Computed values

formula  system  functional  remark  result
rearrangement of surface-bound C6 from its cyclic to its open-chain isomer on the Al-terminated (100) facet of RuAl  chain-C6: a chain of bare carbon atoms, ring-C6: a ring of bare carbon atoms  rev-vdW-DF2  this method missed its lab check  activation barrier from the adsorbed reactant 0.39 eV
surface reaction CH₃CH₂CHCH₂* → CH₃CH₂CHCH* + H* on the Si-terminated PtSi(011) surface (axes b < a < c)  -  rev-vdW-DF2  this method missed its lab check  activation barrier from the adsorbed reactant 1.59 eV; energy of the transition state relative to the gas-phase reactant -0.24 eV
dissociation of adsorbed Si₂ into 2 adsorbed Si atoms on Al/Co-terminated CoAl(110)  -  r²SCAN+rVV10//rev-vdW-DF2  the same calculation in rev-vdW-DF2 missed its lab check; the slab's lower magnetic state isn't used  activation barrier from the adsorbed reactant 0.62 eV
*CoH(PF₃)₂ → *Co(PF₃)₂ + *H on CoSi₂(111) (Si-terminated)  -  r²SCAN+rVV10//rev-vdW-DF2  the same calculation in rev-vdW-DF2 missed its lab check  activation barrier from the adsorbed reactant 0.09 eV
*HCHO → *HCO + *H over Ru(101̄5)  -  rev-vdW-DF2  this method missed its lab check  activation barrier from the adsorbed reactant 0.22 eV; energy of the transition state relative to the gas-phase reactant -1.59 eV
Al(C₂H₅)₃* → Al(C₂H₅)₂* + C₂H₅* on acac-precovered, Al-terminated θ-CuAl₂(001) (2.2 acac/nm²)  1.83 nm² cell, acac: acetylacetonate  r²SCAN+rVV10//rev-vdW-DF2  the same calculation in rev-vdW-DF2 missed its lab check on clean surfaces' barriers; the surface itself rearranges; the layer rearranges into a higher form than its reference, and a lower one may exist; the layer has a lower arrangement that the search missed; only an estimate, as no saddle converged  activation barrier from the adsorbed reactant 0.43 eV
*CHCHCCCH₂CHC → *CCHCH₂CCCHC + *H over Ir(111)  -  r²SCAN+rVV10//rev-vdW-DF2  the same calculation in rev-vdW-DF2 missed its lab check  activation barrier from the adsorbed reactant 0.74 eV
Al(C₂H₅)Cl* → AlCl* + C₂H₅* on Al/Sc-terminated Al₃Sc(111)  -  rev-vdW-DF2  this method missed its lab check  activation barrier from the adsorbed reactant 1.09 eV
the reaction TaH3(Cp)* → TaH2(Cp)* + H* on N-terminated ε-TaN(10-11)  -  optB88-vdW//rev-vdW-DF2  the same calculation in rev-vdW-DF2 missed its lab check  activation barrier from the adsorbed reactant 0.58 eV
*MoO₂Cl₂ → *MoO₂Cl + *Cl over Mo(111)  -  optB88-vdW//rev-vdW-DF2  the same calculation in rev-vdW-DF2 missed its lab check; the barrier may be too low, as DFT didn't follow the whole path; it probably has a faster way to split  activation barrier from the adsorbed reactant 0.08 eV; energy of the transition state relative to the gas-phase reactant -5.97 eV
*SiCl₂F → *SiCl₂ + *F on NbSi₂(101̄2) (Si-terminated)  -  rev-vdW-DF2  this method missed its lab check; the saddle has no imaginary mode on a rigid slab  activation barrier from the adsorbed reactant 0.29 eV
transfer of the cyclo-C(CH₂)CHCHCHCH ligand from the Rh adatom of Rh(cyclo-C(CH₂)CHCHCHCH)* to the Rh(211) surface  -  RPBE//rev-vdW-DF2  -  activation barrier from the adsorbed reactant 0.51 eV
dissociation of adsorbed N(CH₃)₂ into adsorbed CH₃NCH₂ and H on the Co/Si-terminated CoSi(100) surface  -  r²SCAN+rVV10//rev-vdW-DF2  the same calculation in rev-vdW-DF2 missed its lab check; the slab's lower magnetic state isn't used  activation barrier from the adsorbed reactant 0.74 eV
SiCl(CH₃)₂* dissociation into SiClCH₃* and CH₃* on Co(0001)  -  rev-vdW-DF2  this method missed its lab check  activation barrier from the adsorbed reactant 0.53 eV
the reaction AlCl3F* → AlCl2F* + Cl* on Al-terminated Al3Ta(110)  -  optB88-vdW//rev-vdW-DF2  the same calculation in rev-vdW-DF2 missed its lab check  activation barrier from the adsorbed reactant 0.01 eV
SiCl₂I* → SiClI* + Cl* on Si-terminated HfSi(210) (b < c < a)  -  r²SCAN+rVV10//rev-vdW-DF2  the same calculation in rev-vdW-DF2 missed its lab check  activation barrier from the adsorbed reactant 0.15 eV
the reaction CH3Cl* → CH3* + Cl* on N/Ti-terminated TiN(100)  -  r²SCAN+rVV10//rev-vdW-DF2  the same calculation in rev-vdW-DF2 missed its lab check; a structure isn't fully relaxed  activation barrier from the adsorbed reactant 0.13 eV; energy of the transition state relative to the gas-phase reactant -0.43 eV
*SiBr₂Cl → *SiBr₂ + *Cl on Mo₅Si₃(110) (Si-terminated)  -  optB88-vdW//rev-vdW-DF2  the same calculation in rev-vdW-DF2 missed its lab check; further bonds break past the saddle  activation barrier from the adsorbed reactant 0.25 eV
dissociation of adsorbed SiHN(CH₃)₂ into adsorbed N(CH₃)₂ and SiH on Si-terminated hexagonal MoSi₂(101̄1)  -  r²SCAN+rVV10//rev-vdW-DF2  the same calculation in rev-vdW-DF2 missed its lab check  activation barrier from the adsorbed reactant 0.58 eV
reaction chain-C6* → CCCCC* + C* on Al-terminated γ-TiAl(110)  chain-C6: a chain of bare carbon atoms  rev-vdW-DF2  this method missed its lab check; the surface itself rearranges; a much lower path may exist  activation barrier from the adsorbed reactant 1.37 eV
SiCl₂F* ⟶ SiCl₂* + F* at the Ni-terminated (100) facet of δ-phase Ni₂Si (lattice constants b < a < c)  -  rev-vdW-DF2  this method missed its lab check  activation barrier from the adsorbed reactant 1.10 eV
dissociation of adsorbed C₂H₅ into adsorbed C₂H₄ and H on the Al/Rh-terminated RhAl(110) surface  -  RPBE//rev-vdW-DF2  -  activation barrier from the adsorbed reactant 0.62 eV
the reaction CH3CH(CH3)NCHCNC(CH3)CH3* → CH3CH(CH3)NCHCNC(CH2)CH3* + H* on Si-terminated NiSi2(111)  -  optB88-vdW//rev-vdW-DF2  the same calculation in rev-vdW-DF2 missed its lab check  activation barrier from the adsorbed reactant 0.80 eV
the reaction SiCl2CH3* → SiClCH3* + Cl* on Si-terminated ZrSi2(021) (axes c < a < b)  -  r²SCAN+rVV10//rev-vdW-DF2  the same calculation in rev-vdW-DF2 missed its lab check; the barrier may be too low, as DFT didn't follow the whole path  activation barrier from the adsorbed reactant 0.58 eV
splitting of surface-bound Mo(NH₂)Br₄ into surface-bound Mo(NH₂)Br₃ and one bromine adatom on the (001) face of beta-Mo₂N terminated by molybdenum and nitrogen  -  r²SCAN+rVV10//rev-vdW-DF2  the same calculation in rev-vdW-DF2 missed its lab check; may include the slab's own magnetism  activation barrier from the adsorbed reactant 0.11 eV
SiH₂F* → SiHF* + H* step on the Si-terminated RhSi(011) slab (MnP prototype, axes b < a < c)  -  rev-vdW-DF2  this method missed its lab check; the saddle is mainly another motion than the bond's breaking  activation barrier from the adsorbed reactant 0.17 eV
the reaction CH2N* → HCN* + H* on Si/Ti-terminated C54-TiSi2(131) (axes a < b < c)  -  RPBE//rev-vdW-DF2  -  activation barrier from the adsorbed reactant 1.25 eV
CH₂CCH* dissociation into CH₂C* and CH* on Cu(111)  -  RPBE//rev-vdW-DF2  -  activation barrier from the adsorbed reactant 1.66 eV
the reaction O2* → 2 O* on Ni(111)  -  RPBE//rev-vdW-DF2  it probably has a faster way to split  activation barrier from the adsorbed reactant 0.07 eV; energy of the transition state relative to the gas-phase reactant -0.84 eV
dissociation of adsorbed CH₂CHNH₂ into adsorbed CHCHNH₂ and H on the Al/Ni-terminated NiAl(110) surface  -  optB88-vdW//rev-vdW-DF2  the same calculation in rev-vdW-DF2 missed its lab check  activation barrier from the adsorbed reactant 0.79 eV; energy of the transition state relative to the gas-phase reactant -0.02 eV